According to r2SCAN meta-GGA, an extra Co atom in amorphous SiOₓ with x = 1.75 (charge +2, Fermi level at mid-gap, mean over cells' lowest sites) (remark: not checked against measurements; the glass is a bond-switching model) has an incorporation energy with respect to bulk Co of 5.16 eV and an incorporation energy relative to an isolated Co atom of 0.53 eV.
According to PBEsol on r²SCAN geometries, a substitutional Ta impurity at the Si site (Ta_{Si}) in dinickel silicide [No. 62] (remark: not checked against measurements) has a defect formation energy of dissolved Ta, chemical potentials fixed by bulk Ta and bulk Si of 1.81 eV.